Simulation summary

Within r2SCAN+rVV10, PbZrO<sub>3</sub> (001) on a SrSnO<sub>3</sub> (010) substrate is found to have a work of separation W<sub>sep</sub> of 2.72 J m⁻², a shortest distance across the interface of 2.09 angstrom and an interface dipole potential of 1.76 eV. the Ba<sub>0.5</sub>Pb<sub>0.5</sub>SnO<sub>3</sub>/LaInO<sub>3</sub> heterojunction grown on LaInO<sub>3</sub>(001) was studied in a dielectric-dependent hybrid+SOC (remark: this method failed a lab check: barrier for electrons), where its conduction band lineup (LaInO<sub>3</sub> measured from Ba<sub>0.5</sub>Pb<sub>0.5</sub>SnO<sub>3</sub>) equals 1.932 eV. Within r2SCAN+rVV10, AgInTe<sub>2</sub> (110) deposited on CdZnTe<sub>2</sub> (100) [zincblende (110)] (remark: not checked against measurements) is found to have a valence band lineup (AgInTe<sub>2</sub> measured from CdZnTe<sub>2</sub>) of 0.22 eV and a conduction band lineup (AgInTe<sub>2</sub> measured from CdZnTe<sub>2</sub>) of -0.51 eV. Within r2SCAN+rVV10, La<sub>2</sub>O<sub>2</sub>Se (0001) on a Bi<sub>2</sub>Se<sub>3</sub> (0001) substrate is found to have a work of separation W<sub>sep</sub> of 0.44 J m⁻², a shortest distance across the interface of 3.38 angstrom and an interface dipole potential of -0.18 eV.